DFT results

Calculations on the (110) tetragonal La₂Mg surface (space group No. 123) (slab thickness = 7.9 Å) with GGA-PBEsol yield a γ_surf of 0.82 J/m^2. Calculations on the (112̄0) hexagonal La₂LuO₆Sc surface (space group No. 187) (slab thickness = 7.5 Å) with HSE yield a γ_surf of 0.97 J/m^2. Calculations on the (112̄0) rhombohedral BaIr surface (space group No. 166) (slab thickness = 8.7 Å) with GGA-PBEsol yield a γ_surf of 0.76 J/m^2. With GGA-PBEsol, we obtain for the (101̄1) rhombohedral GeSb₂Se₂Te₂ surface (space group No. 166) (slab thickness = 3.5 Å) a γ_surf of 0.42 J/m^2. Calculations on the (100) tetragonal ordered CdS₀.₈Se₀.₂ surface (space group No. 82) (slab thickness = 9.3 Å) with r²SCAN yield a γ_surf of 0.80 J/m^2. With GGA-PBEsol, we obtain for the (101) tetragonal MgTi surface (space group No. 129) (slab thickness = 13.7 Å) a γ_surf of 1.43 J/m^2. With PET-MAD-S 1.6 (machine-learned potential), we obtain for the (0001) rhombohedral BPd₆Y₂ surface (space group No. 166) (slab thickness = 9.3 Å) (remark: doubtful) a γ_surf of 1.34 J/m^2. Calculations on the (010) orthorhombic Ag₅Al surface (space group No. 65) (slab thickness = 12.1 Å) with GGA-PBEsol yield a γ_surf of 1.12 J/m^2. With PET-OMAD-S (machine-learned potential), we obtain for the (100) monoclinic Ga₂Sr₅ surface (space group No. 15) (slab thickness = 9.0 Å) a γ_surf of 0.33 J/m^2. Calculations on the (10-10) surface of Zr3RhNi2Ga3 (space group P-62m) (17.9 Å film) with r²SCAN yield a γ_surf of 2.28 J/m^2. Calculations on the (110) tetragonal ordered Mg₀.₅Zn₀.₅Zr₂ surface (space group No. 123) (slab thickness = 8.9 Å) with LDA (remark: doubtful: it includes the strain energy of another functional's geometry) yield a γ_surf of 1.91 J/m^2. Calculations on the (110) surface of VCo8 (space group I4/mmm) (5.2 Å film) with MACE-MPA-0 (machine-learned potential) yield a γ_surf of 2.73 J/m^2. With mBEEF, we obtain for the (311) α-Li₂O surface (slab thickness = 18.0 Å) (remark: doubtful: it includes the strain energy of another functional's geometry) a γ_surf of 1.53 J/m^2. Calculations on the (110) surface of MnCo4 (space group I4/m) (7.7 Å film) with HSE12 (remark: doubtful: it includes the strain energy of another functional's geometry) yield a γ_surf of 1.89 J/m^2. With GGA-PBEsol, we obtain for the (010) monoclinic SeSr₆Te₅ surface (space group No. 12) (slab thickness = 6.9 Å) a γ_surf of 0.66 J/m^2. Calculations on the (010) surface of Zr2CoGa (space group P21/m) (5.6 Å film) with LDA (remark: doubtful: it includes the strain energy of another functional's geometry) yield a γ_surf of 2.24 J/m^2. With GGA-PBEsol, we obtain for the (112̄0) hexagonal AsCuSr surface (space group No. 187) (slab thickness = 4.2 Å) a γ_surf of 0.94 J/m^2. With r²SCAN, we obtain for the (001) surface of Rb2SrSnTe4 (space group I-42m) (19.9 Å film) a γ_surf of 0.47 J/m^2. With PET-OMAD-S (machine-learned potential), we obtain for the (100) tetragonal Ir₃Zn surface (space group No. 139) (slab thickness = 9.6 Å) a γ_surf of 2.60 J/m^2. With HSE, we obtain for the (112̄0) trigonal As₂Cu₂LaSr surface (space group No. 164) (slab thickness = 4.2 Å) (remark: doubtful: it includes the strain energy of another functional's geometry) a γ_surf of 1.01 J/m^2. With r2SCAN+rVV10, we obtain for the (110) tetragonal CoFe₄Zr₅ surface (space group No. 123) (slab thickness = 4.4 Å) (remark: doubtful: it includes the strain energy of another functional's geometry) a γ_surf of 1.94 J/m^2. With PET-MAD-S 1.6 (machine-learned potential), we obtain for the (10-10) surface of Ba7Sr4Ca (space group P-3m1) (17.5 Å film) a γ_surf of 0.40 J/m^2. Calculations on the (101̄0) trigonal Ni₂Pd surface (space group No. 164) (slab thickness = 6.7 Å) with vdW-DF2 (remark: doubtful: it includes the strain energy of another functional's geometry) yield a γ_surf of 1.17 J/m^2. Calculations on the (110) tetragonal H₅La₂ surface (space group No. 141) (slab thickness = 9.7 Å) with LDA (remark: doubtful: it includes the strain energy of another functional's geometry) yield a γ_surf of 1.01 J/m^2.